r²SCAN gives Ni2Rh2GeSi (P4mm) an average QTAIM charge of Ni of -0.14 e, an average QTAIM charge of Rh of -0.39 e, an average QTAIM charge of Ge of 0.28 e and an average QTAIM charge of Si of 0.77 e.
r²SCAN predicts that Sr2Al3Ge (R-3m) has a reflectance at 450 nm of 55 %, a reflectance at 550 nm of 59 %, a reflectance at 633 nm of 65 % and a reflectance at 650 nm of 66 %.
r²SCAN gives Cs2CuAuH6 (I4/mmm) an effective mass of electrons in the (001) plane of 0.57 m_0 and an effective electron mass in the c direction of 0.55 m_0.
r2SCAN+rVV10 gives BeSiSb2 (I-42d) an E above hull of 39 meV per atom, an E_coh of 3.53 eV/atom, a theoretical density of 4.79 g cm⁻³ and an E_form (SOC) of 0.041 eV/atom.
r2SCAN+U predicts that K2Ni(H2P2O7)2·2H2O (P-1) has a Curie–Weiss θ of -0.27 K.
r2SCAN+rVV10 gives C6H16Ag2Br4N2 (P21/c) a shear modulus G of 7.0 GPa, a modulus of elasticity of 18.4 GPa, a transverse contraction ratio of 0.32, a theoretical density of 3.10 g cm⁻³, a bulk modulus −V(∂P/∂V) of 16.0 GPa and a universal anisotropic index of 0.71.
r²SCAN gives Ba2Pd2Sn (Fdd2) a bulk modulus B_0 of 43 GPa.
r²SCAN predicts that BaMgZnSn2 (I-4m2) has an imaginary part of the interband dielectric function at 0.5 eV of 23, an imaginary part of the interband dielectric function at 0.75 eV of 12, an imaginary part of the interband dielectric function at 1 eV of 15, an imaginary part of the interband dielectric function at 1.25 eV of 24, an imaginary part of the interband dielectric function at 1.5 eV of 22 and an imaginary part of the interband dielectric function at 2 eV of 24.
r2SCAN+rVV10 gives BaCa2MnSe4 (Cmcm) a volume per atom of 27.4 Å3/atom.
r2SCAN shifted to the HSE06 gap predicts that AlCm3S6 (Cmc21) has a long-wavelength refractive index of 2.45, a high-frequency dielectric constant of 5.98, a refractive index at 589 nm of 2.58, a birefringence in the long-wavelength limit of 0.053, a birefringence at 589 nm of 0.070 and an Abbe value of 14.
r2SCAN+rVV10 predicts that Sr6Br5Cl7 (Amm2) has an E above hull of 103 meV per atom, an E_coh of 4.22 eV/atom and a theoretical density of 3.08 g cm⁻³.
r2SCAN+U predicts that Ba2CoNbO6 (I4/mmm) has an elastic stiffness C11 of 245 GPa, an elastic stiffness C12 of 51.8 GPa, an elastic stiffness C13 of 111 GPa, an elastic stiffness C33 of 320 GPa, an elastic stiffness C44 of 99.8 GPa and an elastic stiffness C66 of 66.5 GPa.